* tetragonal gadolinium cobalt silicide GdCoSi₃ (I4mm, tetragonal), Ni atom occupying a Si lattice site (5-fold site), 1 in 15: hybrid DFT (HSE06) density of states within about 0.4 eV of the Fermi level 0.245 states/eV per atom, spin polarisation near the Fermi level 2.45 %, net spin moment of the cell 34.95 μB, largest spin moment on one atom 7.077 μB